We ran GGA-PBE on SnSi4Ge4C (Cm) and found that its energy of formation is 0.20 eV/atom.
We ran vdW-DF-cx on the (101) face of CuO (P4_2/mmc) (12.6 Å thick film) and found that its density of states within about 0.2 eV of the Fermi level is 0.597 states/eV per atom.
We ran GGA-PBEsol on a neutral F vacancy defect in cubic BaF2 (24-atom host supercell) and found that its mean outward shift of the defect site's first shell of neighbours is 0.022 Å and its largest shift of a host atom is 0.022 Å.
We ran PET-OMAD-S (machine-learned potential) on Te (Pm-3m) and found that its bulk modulus is 50 GPa. Measurements on Te (P3121) find a bulk modulus of 23 GPa (298 K).
When the (11-20) surface of PbSnSSe (R3m) (4.3 Å film) is calculated with r2SCAN+rVV10, the electron affinity is 3.31 eV.
We ran GGA-PBEsol on ordered Hf0.5Zr0.5O2 (Pc) and found that its volume is 11.0 Å³/atom.
We ran DFT-LDA on a neutral S vacancy in a sheet of Sn2SeS3 (36-atom cell) (remark: doubtful) and found that its electron affinity is 5.47 eV.
When a neutral Se-on-Ge antisite defect in ordered Sn0.5Ge0.5Se2 (P-3m1) (24-atom host supercell) is calculated with r2SCAN+D3(BJ), the mean outward shift of the defect site's first shell of neighbours is 0.078 Å and the largest shift of a host atom is 0.080 Å.
We ran HSE03 on the (11-20) surface of InAlAsSb (R3m) (6.6 Å film) and found that its ionization energy is 5.25 eV.
We ran PBE0@PBE on a two-dimensional (2D) nanosheet of α-PbO (P4/nmm) (5-layer) and found that its electron affinity is 2.21 eV.
We ran GGA-PBEsol on a neutral O interstitial defect in ordered Ga0.75Al0.25N (Pm) (32-atom host supercell) and found that its calculated widest gap near the Fermi level is 2.391 eV and its calculated gap between filled and empty levels is 2.391 eV. Measurements on Ga0.75Al0.25N (alloy, amorphous) find an optical gap of 4.1 eV (film, from transmission cutoff near 300 nm, UV-visible transmission).
When the (100) face of Hf2PbSi (Pmn2_1) (7.9 Å thick film) is calculated with GGA-PBE, the surface energy is 1.21 J/m2.
We ran GGA-PBEsol on cubic Sr2NiWO6 (remark: doubtful) and found that its highest zone-centre vibration of the computed cell is 843.4 cm⁻¹.
When NaLiN2O6 (R-3) is calculated with GGA-PBEsol, the volume is 10.8 Å³/atom.
We ran HSE on a two-dimensional (2D) nanosheet of ordered SnS0.5Se0.5 (remark: doubtful) and found that its electron affinity is 3.04 eV.
When a (010) slab of Si2N2O (t ≈ 8 Å, outermost N atoms replaced with Sb) is calculated with HSE06@PBE, the ionization energy is 4.55 eV.
We ran PET-OMat-S+D3(BJ) (machine-learned potential) on a S substitutional on Se (site 4 of 4) in ordered Hf0.5Zr0.5Se2 (P-3m1) (substitution level 1/24) and found that its substitution energy is -0.53 eV.
We ran PET-MAD-S 1.6 (machine-learned potential) on the (010) face of IrMoO5 (Amm2) (7.9 Å thick film) and found that its surface energy is 0.68 J/m2.
We ran GLLB-SC on ordered WSe1.5S0.5 (Cm) and found that its calculated band gap is 1.32 eV.
We ran DFT-LDA on the (001) face of TiSe (Pnma) (6.3 Å thick film) and found that its work function is 4.23 eV.
We ran r²SCAN on a neutral Zr vacancy defect (site 1 of 2) in Zr3TaC4 (R-3m) (32-atom host supercell) and found that its mean outward shift of the defect site's first shell of neighbours is 0.088 Å and its largest shift of a host atom is 0.095 Å.
We ran DFT-LDA on Ge3Sn2SiN8 (Pm) (remark: doubtful: it includes the strain energy of another functional's geometry) and found that its energy of mixing from Ge3Si3N8 and Ge3Sn3N8 in the Pm structure is 13.88 meV/atom.
When a neutral As interstitial in Ga3AlPAs3 (Amm2) (32-atom cell, from the pure elements) is calculated with PW91 (remark: doubtful: it includes the strain energy of another functional's geometry), the defect formation energy is 3.35 eV.
When a (0001) slab of Ni2In3 (t ≈ 10 Å, outermost In atoms replaced with Al) is calculated with GGA-PBEsol, the density of states within about 0.2 eV of the Fermi level is 0.339 states/eV per atom.